r²SCAN+D4 predicts that sylvanite AgAuTe₄ (remark: the same as without the splitting, since it is a metal in r²SCAN+D4) has a top Γ-point phonon frequency ν_max with the long-range dipole-dipole (LO-TO) correction of 172 1/cm.

revPBE+D3 predicts that Sc₂Al (P6₃/mmc) has an enthalpy of formation of -0.36 eV/atom.

PBE0 gives chalcopyrite copper gallium sulfide (I-42d) (remark: of the electrons alone, at long wavelengths) an index of refraction of 2.50 and a birefringence magnitude of 0.00229. Measurements on it find a refractive index of 2.67 (chalcopyrite) and a size of the birefringence of 0.0057 (ne < no).

revPBE+D3 predicts that Ti3GeC2 (P63/mmc) (remark: the same as without the splitting, since it is a metal in revPBE+D3) has a top Γ-point phonon frequency ν_max with the long-range dipole-dipole (LO-TO) correction of 699 1/cm.